Simulation summary

| compound | system | theory | remark | result |
|---|---|---|---|---|
| Cr + W system (two neutral atoms in free space) | lowest electronic state found, positive if the W end is positive | scalar-relativistic r²SCAN | - | dipole at 0.7 Å internuclear separation -0.15 D; dipole at 0.8 Å internuclear separation -1.66 D; dipole at 0.9 Å internuclear separation -1.69 D; dipole at 1 Å internuclear separation -1.74 D; dipole at 1.1 Å internuclear separation -1.82 D; dipole at 1.2 Å internuclear separation -1.64 D |
| gaseous In(dmamp)3 | dmamp: 1-dimethylamino-2-methyl-2-propoxo | PBE0-D3(BJ) | - | permanent electric dipole moment 3.10 D; highest occupied molecular orbital eigenvalue, ε_HOMO -6.16 eV; computed HOMO–LUMO gap 5.86 eV; vibrational zero-point energy 1579.2 kJ mol⁻¹; standard-state entropy at 298 K 797 J/(mol K); harmonic wavenumber of the most intense infrared absorption 2999 1/cm |
| gaseous Zn(NEtMe)2 | name: bis(ethylmethylamido)zinc | ωB97M-V without VV10//ωB97X-D3(BJ) | - | net dipole moment 0.27 D |
| gaseous Ru(C12H13)(C5Me5) (C12H13 has SMILES CC1(C)C=CC=C2C=CC=C[C-]21) | from the crystal with space group P21/c, 4 formula units per primitive cell | rev-vdW-DF2 | - | permanent electric dipole moment (μ) 1.85 D; mean Ru-C bond length 2.205 Å |
| gaseous GeH2(AsH3) | name: (arsine)dihydridogermanium | ωB97M-V without VV10//ωB97X-D3(BJ) | - | net dipole moment 3.17 D |
| an isolated pair of neutral P and Cr atoms | lowest electronic state found, positive if the Cr end is positive | scalar-relativistic r²SCAN | - | dipole at 0.5 Å internuclear separation 4.12 D; dipole at 0.6 Å internuclear separation 2.20 D; dipole at 0.7 Å internuclear separation 1.72 D; dipole at 0.8 Å internuclear separation 1.77 D; dipole at 0.9 Å internuclear separation 2.20 D; dipole at 1 Å internuclear separation 2.52 D |
| gaseous MoCp2F | name: bis(cyclopentadienyl)fluoromolybdenum | ωB97M-V without VV10//ωB97X-D3(BJ) | - | net dipole moment 3.09 D |
| gaseous SiMe3(NH2) | - | PBE0-D3(BJ) | - | permanent electric dipole moment 0.71 D; highest occupied molecular orbital eigenvalue, ε_HOMO -6.98 eV; computed HOMO–LUMO gap 6.68 eV; vibrational zero-point energy 358.1 kJ mol⁻¹; standard-state entropy at 298 K 376 J/(mol K); harmonic wavenumber of the most intense infrared absorption 903 1/cm |
| N + Br system (two neutral atoms in free space) | lowest electronic state found, positive if the Br end is positive | scalar-relativistic r²SCAN | - | dipole at 0.4 Å internuclear separation -0.25 D; dipole at 0.45 Å internuclear separation 0.09 D; dipole at 0.5 Å internuclear separation -5.52 D; dipole at 0.6 Å internuclear separation -2.71 D; dipole at 0.7 Å internuclear separation -1.02 D; dipole at 0.8 Å internuclear separation -0.26 D |
| gaseous AlH2(NEtMe2) | name: (ethyldimethylamine)dihydridoaluminium | ωB97M-V without VV10//ωB97X-D3(BJ) | - | net dipole moment 5.31 D |
| an isolated pair of neutral Ne and Cs atoms | lowest electronic state found, positive if the Cs end is positive | scalar-relativistic r²SCAN | the basis may hold a barely bound electron too tightly | dipole at 0.35 Å internuclear separation 0.87 D |
| an isolated pair of neutral Si and Co atoms | lowest electronic state found, positive if the Co end is positive | scalar-relativistic r²SCAN | - | dipole at 1.8 Å internuclear separation 0.91 D; dipole at 2 Å internuclear separation 1.24 D |
| N + P system (two neutral atoms in free space) | lowest electronic state found, positive if the P end is positive | scalar-relativistic r²SCAN | - | dipole at 0.8 Å internuclear separation 2.50 D; dipole at 0.9 Å internuclear separation 2.98 D; dipole at 1 Å internuclear separation 3.01 D; dipole at 1.1 Å internuclear separation 2.99 D; dipole at 1.2 Å internuclear separation 2.95 D; dipole at 1.3 Å internuclear separation 2.89 D |
| gaseous RuI(CO)4 | name: tetracarbonyliodoruthenium | ωB97M-V without VV10//ωB97X-D3(BJ) | - | net dipole moment 3.12 D |
| gaseous Ga2(tBu)4(C2H4N)2 (C2H4N has SMILES [CH-]=NC) | from the crystal with space group P21/c, 2 formula units per primitive cell | rev-vdW-DF2 | - | permanent electric dipole moment (μ) 0.00 D; mean Ga-C bond length 2.031 Å; mean Ga-N bond length 2.053 Å |
| gaseous Zr(NCO)(OMe)3 | - | PBE0-D3(BJ) | - | permanent electric dipole moment 4.67 D; highest occupied molecular orbital eigenvalue, ε_HOMO -7.92 eV; computed HOMO–LUMO gap 7.46 eV; vibrational zero-point energy 360.9 kJ mol⁻¹; standard-state entropy at 298 K 528 J/(mol K); harmonic wavenumber of the most intense infrared absorption 2342 1/cm |